DFT results

AgCuAl2Te4 (space group I-42m); GGA-PBEsol; electron band mass: 0.09 mₑ
ZnGe3O4 (space group Pmm2); rVV10; electron band mass: 0.80 mₑ
Ca2SiSe5 (space group Cm); HSE (remark: doubtful); electron band mass: 0.37 mₑ
Ba3Ag2Cd2As4 (space group P-3m1); HSE; electron band mass: 0.14 mₑ
Rb3WO3F3 (space group R3); HISS; electron band mass: 2.29 mₑ
ZnHfN2 (space group I41/amd); r²SCAN; electron band mass: 0.37 mₑ
Cs2Pt3Te4 (space group Fmmm); mTASK (remark: doubtful); electron band mass: 0.88 mₑ
B7NP6 (space group R3); GFN1-xTB (tight binding); electron band mass: 0.58 mₑ
AgGaSTe (space group I212121); HSE; electron band mass: 0.14 mₑ
Ag2CaPbBr6 (space group R3); TASK; electron band mass: 0.92 mₑ
CsAlC2O6 (space group R-3); r²SCAN; electron band mass: 0.74 mₑ
BaSrCdP2 (space group Cmc21); GGA-PBEsol (remark: doubtful); electron band mass: 0.19 mₑ
InGaAl2Sb4 (space group Amm2); TASK; electron band mass: 0.10 mₑ
Sr2CaIn2As4 (space group C2/m); r2SCAN+D3(BJ); electron band mass: 0.32 mₑ
Ca2MgS3 (space group P-3m1); vdW-DF-C09; electron band mass: 0.42 mₑ
Ba2MgSeO6 (space group Fm-3m); HSE; electron band mass: 0.35 mₑ